Relaxed structures from a DFT study of Cd on Zn's site at the Te core of the 30° Shockley partial in ZnTe (F-43m)

They can include metastable forms and reference structures, such as a clean host or a free molecule. Learned potentials proposed many of the starting structures, and made any amorphous part.

The defect in the dipole's cell (CdTe288Zn287), relaxed in r2SCAN:
576
Lattice="23.1802 -21.2111 1.0321 21.8721 21.2111 -1.1864 0 0 17.2967" pbc="T T T"
Te 11.869 10.133 -0.554
Zn 29.392 11.075 -0.529
Te 29.392 13.695 -0.493
Te 16.932 6.587 -0.387
Zn 26.929 7.532 -0.41
Te 19.412 10.128 -0.38
Te 26.91 10.163 -0.431
Zn 14.383 10.991 -0.449
Zn 21.908 11.019 -0.376
Te 14.411 13.662 -0.443
Te 21.92 13.667 -0.354
Zn 16.925 14.533 -0.366
Zn 24.419 14.566 -0.385
Zn 24.523 3.981 -0.261
Te 24.457 6.621 -0.346
Zn 19.425 7.474 -0.348
Te 24.454 17.208 -0.313
Zn 19.5 18.091 -0.267
Te 22.058 3.08 -0.234
Zn 22.239 0.439 -0.062
Zn 29.674 0.509 -0.065
Te 19.777 -0.455 -0.043
Te 27.247 -0.453 -0.048
Zn 14.757 0.297 0.039
Te 24.944 -3.977 0.126
Zn 19.903 -3.097 0.112
Te 17.431 -3.985 0.173
Zn 27.435 -3.106 0.156
Te 30.056 -7.496 0.291
Te 32.58 -3.913 0.282
Te 15.01 -7.512 0.351
Zn 32.562 -6.61 0.378
Zn 12.474 -3.079 0.351
Zn 10.019 -6.63 0.588
Te 10.003 -4.028 0.642
Zn 35.119 -3.139 0.649
Te 40.16 -4.018 0.74
Zn 5.086 -3.093 0.811
Te 42.812 -0.462 0.899
Te 5.169 -0.447 0.934
Te 35.358 -0.449 0.94
Zn 2.725 0.456 1.029
Zn 40.355 0.453 0.954
Te 40.547 3.096 1.175
Zn 5.493 3.971 1.288
Zn 35.69 4.105 1.328
Te 35.677 6.713 1.402
Zn 33.17 0.737 1.542
Zn 8.104 7.46 1.483
Te 10.691 2.973 1.558
Te 33.182 3.295 1.597
Zn 30.656 7.593 1.609
Te 30.653 10.208 1.618
Te 13.151 6.571 1.674
Te 28.196 6.654 1.747
Te 15.647 10.118 1.723
Zn 25.655 11.045 1.739
Zn 28.155 14.586 1.684
Zn 13.175 3.895 1.767
Zn 28.231 4.025 1.824
Te 20.705 6.608 1.825
Zn 15.652 7.451 1.761
Zn 23.189 7.501 1.813
Te 23.166 10.144 1.785
Zn 18.15 10.999 1.777
Te 18.171 13.657 1.795
Te 25.66 13.682 1.765
Zn 20.676 14.547 1.813
Te 18.319 3.068 1.908
Te 25.79 3.088 1.911
Zn 20.79 3.961 1.92
Te 20.724 17.197 1.885
Zn 23.233 18.104 1.863
Zn 11.173 0.299 1.982
Te 23.513 -0.453 2.114
Te 30.972 -0.438 2.124
Zn 18.516 0.424 2.111
Zn 25.972 0.451 2.093
Te 16.075 -0.492 2.199
Te 26.135 -18.106 2.286
Zn 21.183 -17.211 2.307
Te 21.18 -3.979 2.282
Te 28.736 -3.971 2.344
Zn 16.178 -3.123 2.349
Zn 23.661 -3.098 2.271
Te 21.251 -14.566 2.387
Te 28.75 -14.579 2.405
Zn 23.76 -13.682 2.372
Te 23.777 -11.03 2.396
Zn 26.283 -10.159 2.418
Zn 18.786 -10.138 2.431
Te 18.755 -7.503 2.411
Te 26.272 -7.501 2.385
Zn 21.243 -6.622 2.365
Zn 28.776 -6.641 2.438
Zn 31.241 -3.117 2.393
Zn 16.31 -13.642 2.473
Te 31.299 -11.071 2.509
Te 16.291 -11.017 2.51
Zn 13.758 -6.644 2.529
Te 13.719 -4.029 2.482
Zn 33.801 -10.186 2.622
Te 33.819 -7.503 2.566
Zn 11.282 -10.14 2.676
Te 11.27 -7.526 2.722
Zn 36.34 -6.672 2.746
Te 36.39 -3.997 2.814
Zn 8.808 -3.099 2.845
Te 6.305 -3.998 2.946
Zn 38.927 -3.13 2.907
Te 8.86 -0.475 3.081
Te 39.087 -0.466 3.1
Zn 6.437 0.478 3.084
Zn 36.661 0.508 3.125
Zn 44.065 0.452 3.076
Te 1.468 -0.452 3.176
Te 6.772 3.107 3.441
Zn 39.352 4.018 3.351
Te 36.846 3.128 3.462
Zn 9.366 3.915 3.633
Zn 34.429 7.586 3.587
Te 9.351 6.587 3.669
Zn 31.888 4.137 3.779
Te 31.926 6.738 3.755
Zn 11.872 7.435 3.817
Te 11.878 10.12 3.765
Zn 29.393 11.077 3.795
Te 29.392 13.698 3.832
Te 16.934 6.594 3.942
Zn 26.931 7.533 3.914
Te 19.411 10.129 3.944
Te 26.911 10.165 3.893
Zn 14.385 10.989 3.876
Zn 21.907 11.02 3.948
Te 14.412 13.659 3.882
Zn 24.419 14.568 3.937
Te 14.518 3.045 3.967
Te 29.494 3.127 3.992
Zn 17.003 3.939 4.036
Te 24.458 6.622 3.977
Zn 19.428 7.476 3.979
Te 21.92 13.667 3.969
Zn 16.924 14.531 3.959
Te 24.457 17.209 4.007
Te 22.067 3.079 4.095
Zn 24.529 3.983 4.066
Zn 19.5 18.089 4.058
Te 12.357 -0.498 4.312
Te 19.792 -0.459 4.285
Te 27.246 -0.452 4.276
Zn 14.792 0.416 4.334
Zn 22.25 0.437 4.263
Zn 29.674 0.509 4.259
Te 24.943 -3.976 4.449
Zn 19.914 -3.101 4.439
Te 22.395 -18.111 4.462
Zn 24.914 -17.215 4.455
Te 24.995 -14.563 4.531
Te 22.505 -7.502 4.531
Zn 25 -6.629 4.535
Te 17.447 -3.999 4.508
Zn 27.433 -3.105 4.479
Te 17.521 -14.558 4.621
Zn 20.023 -13.672 4.557
Zn 27.516 -13.697 4.569
Te 20.028 -11.03 4.587
Te 27.537 -11.034 4.587
Zn 22.526 -10.149 4.557
Te 30.057 -7.504 4.616
Zn 17.499 -6.631 4.58
Te 32.579 -3.914 4.606
Zn 12.459 -3.107 4.635
Zn 30.054 -10.185 4.665
Zn 15.041 -10.143 4.686
Te 15.016 -7.521 4.681
Zn 32.56 -6.611 4.704
Te 12.541 -11.009 4.82
Zn 10.022 -6.641 4.906
Te 10.004 -4.031 4.978
Zn 35.118 -3.14 4.973
Te 40.159 -4.02 5.065
Zn 5.09 -3.091 5.125
Te 42.809 -0.464 5.226
Te 5.181 -0.444 5.236
Te 35.358 -0.449 5.264
Zn 2.735 0.459 5.342
Zn 40.353 0.452 5.279
Zn 10.044 0.301 5.404
Te 40.543 3.096 5.499
Zn 5.53 3.966 5.615
Zn 35.691 4.104 5.653
Te 35.678 6.712 5.726
Te 10.584 2.965 5.804
Zn 8.114 7.442 5.841
Zn 33.17 0.737 5.866
Te 33.182 3.294 5.922
Zn 30.657 7.595 5.933
Te 30.654 10.211 5.942
Te 13.125 6.519 6
Te 15.638 10.099 6.047
Zn 28.145 14.58 6.011
Zn 13.133 3.814 6.065
Zn 28.234 4.026 6.149
Te 20.705 6.607 6.149
Te 28.197 6.655 6.071
Zn 15.625 7.426 6.088
Zn 23.19 7.499 6.137
Te 23.164 10.141 6.108
Zn 18.141 10.989 6.102
Zn 25.652 11.041 6.063
Te 18.169 13.649 6.12
Te 25.653 13.676 6.089
Zn 20.674 14.543 6.137
Te 18.304 3.068 6.218
Te 25.795 3.088 6.236
Zn 20.779 3.959 6.237
Te 20.726 17.195 6.209
Zn 23.237 18.104 6.185
Te 23.517 -0.454 6.443
Te 30.972 -0.436 6.448
Zn 18.513 0.425 6.424
Zn 25.975 0.45 6.419
Te 16.066 -0.47 6.494
Te 26.158 -18.105 6.604
Zn 21.177 -17.21 6.631
Te 21.184 -3.981 6.611
Zn 23.664 -3.1 6.597
Te 21.248 -14.566 6.71
Te 28.757 -14.583 6.735
Zn 23.756 -13.679 6.694
Te 23.775 -11.028 6.72
Zn 26.28 -10.156 6.74
Te 18.759 -7.508 6.74
Te 26.271 -7.498 6.707
Zn 21.245 -6.624 6.692
Te 28.735 -3.969 6.667
Zn 16.161 -3.109 6.652
Zn 31.24 -3.115 6.716
Zn 16.31 -13.644 6.799
Te 31.301 -11.082 6.844
Te 16.293 -11.02 6.837
Zn 18.788 -10.142 6.757
Zn 13.757 -6.625 6.844
Zn 28.774 -6.638 6.758
Te 13.704 -4.011 6.8
Zn 33.803 -10.195 6.94
Te 33.819 -7.509 6.887
Zn 11.283 -10.133 7
Te 11.27 -7.518 7.048
Zn 36.338 -6.674 7.069
Te 36.389 -3.999 7.138
Zn 8.767 -3.062 7.149
Zn 38.926 -3.131 7.231
Te 6.286 -4.009 7.269
Te 39.085 -0.467 7.425
Zn 6.475 0.39 7.404
Zn 44.072 0.451 7.396
Te 1.478 -0.452 7.493
Te 8.87 -0.509 7.541
Zn 36.66 0.509 7.45
Zn 39.352 4.017 7.677
Te 6.756 3.054 7.777
Te 36.846 3.128 7.788
Zn 34.43 7.587 7.91
Zn 9.349 3.783 7.981
Te 9.359 6.507 8.011
Zn 31.888 4.137 8.103
Te 31.927 6.739 8.079
Zn 11.858 7.424 8.135
Te 11.873 10.111 8.085
Zn 29.392 11.077 8.119
Zn 26.93 7.532 8.238
Te 26.91 10.164 8.217
Zn 14.381 10.984 8.197
Te 14.41 13.656 8.204
Te 29.392 13.696 8.154
Te 14.498 3.005 8.257
Te 29.494 3.127 8.318
Zn 16.973 3.924 8.344
Te 16.93 6.584 8.263
Te 24.458 6.622 8.302
Zn 19.424 7.471 8.301
Te 19.409 10.125 8.268
Zn 21.906 11.018 8.272
Te 21.919 13.665 8.294
Zn 16.923 14.53 8.281
Zn 24.418 14.566 8.262
Te 24.455 17.208 8.334
Te 22.066 3.078 8.409
Zn 24.529 3.982 8.386
Zn 19.5 18.089 8.38
Te 12.339 -0.548 8.512
Te 19.781 -0.458 8.605
Te 27.248 -0.454 8.602
Zn 22.242 0.436 8.586
Zn 29.675 0.509 8.584
Zn 14.739 0.337 8.655
Te 22.396 -18.111 8.78
Zn 24.915 -17.216 8.765
Te 17.437 -3.993 8.818
Te 24.945 -3.977 8.776
Zn 19.907 -3.099 8.76
Zn 27.435 -3.106 8.805
Te 17.522 -14.559 8.947
Te 24.992 -14.563 8.851
Zn 20.024 -13.673 8.883
Zn 27.51 -13.691 8.887
Te 20.029 -11.032 8.914
Te 27.535 -11.029 8.907
Zn 22.528 -10.15 8.884
Te 22.507 -7.503 8.858
Te 30.055 -7.494 8.937
Zn 17.494 -6.625 8.901
Zn 25.002 -6.63 8.862
Te 32.579 -3.912 8.929
Zn 30.049 -10.169 8.981
Zn 15.039 -10.136 9.009
Te 15.01 -7.513 9.001
Zn 32.561 -6.608 9.022
Zn 12.476 -3.077 9.003
Te 12.541 -11.008 9.142
Zn 10.018 -6.627 9.233
Te 10.003 -4.024 9.286
Zn 35.118 -3.139 9.296
Te 40.159 -4.021 9.388
Zn 5.087 -3.091 9.454
Te 42.812 -0.463 9.547
Te 5.17 -0.444 9.573
Te 35.358 -0.449 9.588
Zn 40.356 0.453 9.602
Zn 2.725 0.456 9.672
Te 40.547 3.096 9.823
Zn 5.494 3.973 9.91
Zn 35.691 4.105 9.977
Te 35.678 6.713 10.05
Zn 8.102 7.466 10.127
Zn 33.17 0.737 10.191
Te 10.682 2.973 10.211
Te 33.182 3.295 10.246
Zn 13.168 3.898 10.345
Te 13.15 6.573 10.322
Zn 30.656 7.593 10.257
Te 30.652 10.209 10.266
Zn 28.153 14.583 10.332
Te 28.196 6.654 10.396
Zn 15.651 7.451 10.409
Te 15.648 10.118 10.371
Te 23.165 10.143 10.432
Zn 18.15 10.999 10.426
Zn 25.654 11.044 10.386
Te 18.171 13.657 10.444
Te 25.658 13.681 10.413
Te 18.312 3.067 10.521
Zn 28.231 4.025 10.474
Te 20.704 6.607 10.472
Zn 23.188 7.5 10.461
Zn 20.676 14.547 10.461
Te 20.724 17.197 10.533
Zn 23.233 18.105 10.51
Zn 11.177 0.301 10.642
Te 25.79 3.088 10.56
Zn 20.784 3.959 10.551
Zn 25.972 0.451 10.742
Te 16.067 -0.494 10.812
Te 23.514 -0.453 10.764
Te 30.973 -0.437 10.774
Zn 18.508 0.425 10.752
Te 26.137 -18.105 10.923
Te 21.18 -3.979 10.932
Zn 23.661 -3.098 10.92
Zn 21.184 -17.211 10.955
Te 21.251 -14.566 11.036
Te 28.749 -14.576 11.048
Zn 23.76 -13.682 11.019
Te 23.777 -11.03 11.046
Te 26.272 -7.5 11.034
Zn 21.243 -6.622 11.015
Te 28.736 -3.97 10.993
Zn 16.177 -3.123 10.983
Zn 31.241 -3.117 11.041
Zn 16.31 -13.642 11.122
Zn 26.283 -10.159 11.067
Zn 18.786 -10.139 11.08
Te 18.756 -7.504 11.061
Zn 28.776 -6.641 11.086
Te 13.718 -4.026 11.134
Te 31.298 -11.067 11.153
Te 16.291 -11.017 11.158
Te 33.819 -7.502 11.207
Zn 13.757 -6.641 11.179
Zn 33.801 -10.185 11.253
Zn 11.282 -10.138 11.324
Te 11.268 -7.524 11.369
Zn 36.34 -6.672 11.391
Te 36.39 -3.997 11.461
Zn 8.803 -3.111 11.489
Te 6.299 -4.001 11.592
Zn 38.927 -3.13 11.554
Te 8.847 -0.487 11.707
Te 39.087 -0.466 11.748
Zn 6.426 0.475 11.729
Zn 44.067 0.452 11.722
Te 1.471 -0.451 11.822
Zn 36.661 0.509 11.774
Zn 39.353 4.018 12
Te 6.739 3.107 12.075
Te 36.847 3.129 12.111
Zn 34.429 7.587 12.235
Zn 9.313 3.928 12.25
Te 9.347 6.596 12.312
Zn 31.887 4.137 12.428
Te 31.926 6.739 12.404
Zn 11.862 7.468 12.448
Te 11.874 10.145 12.404
Zn 29.392 11.077 12.443
Te 14.571 3.01 12.492
Te 26.91 10.164 12.541
Zn 14.387 10.997 12.522
Te 14.413 13.666 12.529
Te 29.391 13.697 12.48
Te 29.493 3.127 12.642
Te 16.936 6.595 12.59
Te 24.457 6.622 12.625
Zn 19.429 7.478 12.627
Zn 26.93 7.532 12.562
Te 19.413 10.131 12.592
Zn 21.909 11.021 12.596
Te 21.92 13.668 12.617
Zn 16.927 14.535 12.606
Zn 24.419 14.568 12.586
Te 22.058 3.08 12.736
Zn 17.026 3.939 12.661
Zn 24.522 3.982 12.711
Te 24.455 17.209 12.655
Zn 19.501 18.091 12.706
Te 19.785 -0.456 12.928
Te 27.246 -0.452 12.926
Zn 22.244 0.44 12.909
Zn 29.673 0.509 12.908
Te 12.344 -0.484 12.976
Zn 14.797 0.397 12.956
Te 22.398 -18.111 13.108
Zn 24.918 -17.216 13.097
Te 24.943 -3.976 13.099
Zn 19.91 -3.098 13.086
Zn 27.433 -3.105 13.128
Te 24.996 -14.564 13.178
Zn 20.024 -13.672 13.206
Zn 27.518 -13.699 13.216
Te 20.028 -11.03 13.237
Te 27.539 -11.036 13.235
Zn 22.527 -10.149 13.207
Te 22.505 -7.501 13.181
Zn 17.497 -6.626 13.227
Zn 25 -6.629 13.185
Te 17.443 -3.994 13.15
Te 17.521 -14.558 13.27
Zn 30.056 -10.184 13.313
Zn 15.041 -10.142 13.334
Te 15.016 -7.521 13.329
Te 30.058 -7.504 13.264
Zn 32.562 -6.612 13.349
Te 32.58 -3.915 13.254
Zn 12.454 -3.094 13.283
Te 12.54 -11.008 13.468
Zn 10.022 -6.641 13.554
Te 10.002 -4.031 13.626
Zn 35.119 -3.14 13.62
Te 40.161 -4.016 13.713
Zn 5.088 -3.093 13.774
Te 42.812 -0.462 13.874
Te 5.181 -0.446 13.886
Te 35.358 -0.449 13.912
Zn 40.355 0.453 13.927
Zn 9.979 0.264 14.035
Zn 2.735 0.457 13.991
Te 40.546 3.096 14.147
Zn 5.52 3.964 14.265
Zn 35.691 4.105 14.301
Te 10.421 2.921 14.431
Te 35.678 6.712 14.374
Zn 33.17 0.737 14.514
Zn 8.114 7.443 14.489
Te 33.182 3.294 14.57
Te 13.125 6.635 14.643
Zn 30.656 7.595 14.581
Te 30.653 10.21 14.59
Te 28.196 6.655 14.72
Zn 15.644 7.457 14.734
Te 15.65 10.125 14.696
Zn 25.651 11.039 14.711
Te 25.651 13.673 14.737
Zn 28.143 14.574 14.659
Cd 13.104 3.771 14.751
Zn 28.23 4.026 14.797
Te 20.705 6.607 14.797
Zn 23.189 7.498 14.786
Te 23.163 10.141 14.756
Zn 18.152 11.003 14.751
Te 18.174 13.66 14.768
Zn 20.68 14.549 14.786
Zn 23.239 18.106 14.835
Te 18.301 3.071 14.863
Te 25.789 3.089 14.884
Zn 20.777 3.959 14.883
Te 20.728 17.199 14.858
Te 16.059 -0.468 15.139
Te 23.512 -0.452 15.09
Te 30.973 -0.438 15.097
Zn 18.507 0.426 15.07
Zn 25.971 0.451 15.067
Zn 23.661 -3.098 15.245
Te 26.151 -18.106 15.252
Zn 21.181 -17.21 15.279
Zn 23.758 -13.681 15.343
Zn 21.244 -6.621 15.34
Te 21.181 -3.978 15.258
Te 28.736 -3.97 15.315
Zn 16.159 -3.106 15.297
Te 21.25 -14.566 15.359
Te 28.757 -14.584 15.383
Zn 16.311 -13.643 15.447
Te 23.776 -11.03 15.368
Zn 26.282 -10.158 15.389
Zn 18.787 -10.139 15.405
Te 18.756 -7.504 15.388
Te 26.272 -7.5 15.356
Zn 28.776 -6.639 15.407
Te 13.702 -4.01 15.445
Zn 31.241 -3.117 15.365
Te 31.302 -11.082 15.493
Te 16.293 -11.019 15.485
Te 33.819 -7.504 15.536
Zn 13.755 -6.624 15.491
Zn 33.802 -10.189 15.589
Zn 11.282 -10.133 15.648
Te 11.269 -7.518 15.696
Zn 36.339 -6.671 15.718
Te 36.39 -3.996 15.786
Zn 8.758 -3.081 15.803
Te 6.278 -4.016 15.918
Zn 38.927 -3.129 15.879
Zn 44.074 0.451 16.046
Te 1.481 -0.45 16.144
Te 39.086 -0.465 16.072
Zn 6.471 0.381 16.062
Zn 36.66 0.509 16.098
Te 8.86 -0.531 16.201
Zn 39.353 4.017 16.325
Te 6.722 3.049 16.441
Te 36.846 3.129 16.436
Zn 9.303 3.782 16.647
Zn 34.429 7.587 16.558
Te 9.36 6.505 16.659
Te 31.926 6.739 16.727
Zn 31.887 4.137 16.751
Zn 11.851 7.452 16.796
Te 14.579 2.96 17.047
Te 29.493 3.127 16.965
Zn 17.021 3.929 17.019
Te 12.346 -0.55 17.155
Te 22.398 -18.111 17.43
Zn 24.918 -17.217 17.419
Te 24.993 -14.564 17.501
Zn 20.024 -13.672 17.531
Zn 27.512 -13.694 17.538
Zn 22.528 -10.15 17.531
Te 22.507 -7.502 17.505
Zn 17.492 -6.618 17.55
Zn 25.002 -6.63 17.509
Te 17.522 -14.559 17.595
Te 20.029 -11.031 17.561
Te 27.537 -11.032 17.557
Zn 30.051 -10.171 17.633
Zn 15.039 -10.135 17.656
Te 12.541 -11.008 17.79
